Calculated properties

compound, space group, case, functional, remark, result
GaN, -, "N interstitial paired with a N interstitial (N_i–N_i), charge +1, spin 1/2, about C1 symmetry, nucleus: N with 1 N at 1.39 Å and 3 Ga at 1.95 to 2.05 Å, 1.39 Å from the atom with the most spin", r2SCAN on HSE06 geometries, in a test radical the isotropic part was over 25% off the all-electron value, isotropic ¹⁴N hfcc 7.66 MHz; axial part b of the ¹⁴N hyperfine interaction (A∥ = a_iso + 2b) 3.18 MHz
HfSiO4, I41/amd, "N on O's site next to interstitial H, charge -1, spin 1/2, about C1 symmetry, nucleus: N with 1 H at 1.03 Å, 1 Si at 1.70 Å and 2 Hf at 2.18 to 2.28 Å, part of the defect, 3.86 Å from the atom with the most spin", PBEsol on HSE06 geometries, this charge is never the stable one; not a gapped ground state in this method, isotropic ¹⁴N hfcc -0.34 MHz; axial part b of the ¹⁴N hyperfine interaction (A∥ = a_iso + 2b) 0.05 MHz; ¹⁴N nuclear quadrupole coupling constant 2.10 MHz; site spin magnetisation (Voronoi-cell integration) 0.002 electrons